Computed values

We ran HSE06 ΔSCF on r2SCAN geometries on an O atom (of a hydroxyl; neighbours Zn at 1.94 Å (which has 4 O), Ga at 2.13 Å (5 O), In at 2.39 Å (6 O); H at 0.991 Å; 0.99 Å from the defect) at interstitial H (charge -1; as a hydroxyl; nearest metals Zn at 2.1 Å, Ga at 2.3 Å, Ga at 2.5 Å, In at 2.9 Å and In at 3.2 Å) in a-InGaZnO$_4$ (cooling rate 270 K/ps) (remark: a learned potential made the glass; metals trap two of the electrons, and in HSE06 such forms are almost never as stable as charge +1; includes a lasting rearrangement of the glass; without the cell's charged background, about 0.2 eV higher per unit of positive charge) and found that its oxygen 1s core-level binding energy minus its mean value in the film without defects is 1.22 eV.
We ran RPBE//r2SCAN+rVV10 on the reaction Zr* + 4 F* + 2 pyridine(g) → Zr vacancy + ZrF4(py)2(g) (py = pyridine) at a top Zr atom (originally bonded to 6 F) on ($\bar{1}$11)-oriented β-ZrF$_4$ surface (lateral cell area of 1.80 nm²) (remark: not checked against measurements) and found that its overall ΔE per removed atom is -0.56 eV.
When the gas-phase reaction AsF2 → AsF + F is calculated with a collision-limit estimate on PBE0-D3(BJ) (remark: not checked against measurements), the upper-limit estimate of log10(k$_∞$ / s⁻¹) at T = 200 °C is -32.0, the upper-limit estimate of log10(k$_∞$ / s⁻¹) at T = 300 °C is -23.6 and the upper-limit estimate of log10(k$_∞$ / s⁻¹) at T = 400 °C is -17.7.
When substitutional Hf on the Si site ($\mathrm{Hf_{Si}}$) in 4H-SiC (2a site, CN = 4 (C), d$_{avg}$ = 1.88 Å) is calculated with HSE, the only stable charge state is 0.00 e.
When RhF$_5$* → RhF$_4$* + F* on Al/Rh-terminated RhAl(110) is calculated with harmonic transition-state theory on r2SCAN+rVV10//rev-vdW-DF2 (remark: the same calculation in rev-vdW-DF2 missed its lab check on barriers), the log10 of the forward rate constant in s⁻¹ at 200 °C is 11.7, the log10 of the forward rate constant in s⁻¹ at 300 °C is 11.8, the log10 of the forward rate constant in s⁻¹ at 400 °C is 12.0 and the 300 °C reverse rate constant per site at unit coverages, log10(k/s⁻¹) is -0.4.
When an O atom (bonded to 2 In, 1 Ga and 1 Zn; 3.31 Å from the defect) at an O vacancy (charge 0; the missing O was bonded to 1 In and 3 Zn; nearest metals In at 1.5 Å, Zn at 1.5 Å, Zn at 2.4 Å, Zn at 2.9 Å and In at 3.5 Å) in amorphous In-Ga-Zn oxide (In:Ga:Zn = 5:1:6) is calculated with HSE06 on r2SCAN geometries (remark: such values missed their lab check; a learned potential made the glass; it may ionize in a larger cell), the ¹⁷O quadrupole coupling C_Q (eQV_zz/h) is -1.43 MHz.
When a rutile TiO$_2$/SnO$_2$ (100) superlattice (3/3 cation-plane sequence, zero-stress P2 structure, undistorted rutile reference frame) is calculated with DFT-LDA (remark: the same calculation in PBEsol on the r2SCAN+rVV10 structure missed its lab check), the electronic contribution to the permittivity along a is 5.30, the b-axis optical permittivity is 5.63 and the ε^∞_cc is 6.13.
When the CF$_2$I + H channel of gas-phase CHF$_2$I dissociation is calculated with r2SCAN-D4//ωB97X-D3(BJ) (remark: not checked against measurements), the bond dissociation energy at 0 K is 3.93 eV.
When gaseous Ti(NH2)⁻ (triplet, anion of: amidotitanium) is calculated with ωB97X-D3(BJ), the Ti-N internuclear distance is 1.988 Å.
We ran r²SCAN on Sn at the Σ3(110) twist GB in bcc Mo (solute coverage of 1.19 nm⁻²) (remark: this method missed its lab check) and found that its E$_{seg}$ at the most stable site (reference: most stable site in bulk Mo, negative = bound) is -0.14 eV.
When the surface reaction Ti(N(CH$_3$)$_2$)Cl$_2$(ads) → TiCl$_2$(ads) + N(CH$_3$)$_2$(ads) on Al-terminated Al$_3$Ti(110) is calculated with harmonic transition-state theory on RPBE//rev-vdW-DF2, the log10 of the forward rate constant in s⁻¹ at 200 °C is 4.0, the log10 of the forward rate constant in s⁻¹ at 300 °C is 5.5, the log10 of the forward rate constant in s⁻¹ at 400 °C is 6.6 and the 300 °C reverse rate constant per site at unit coverages, log10(k/s⁻¹) is 6.2.
When a C atom (bonded to H and 2 C; the 2nd highest in binding energy of 3 such; one of 2 alike) of gaseous phenol (isolated gas-phase molecule) is calculated with RPBE ΔSCF on r2SCAN+rVV10 geometries, the C 1s XPS binding energy on the vacuum scale with single-line experimental calibration is 290.02 eV and the ΔE$_B$(C 1s) relative to C bound to 4 H in CH$_4$(g) is -0.82 eV.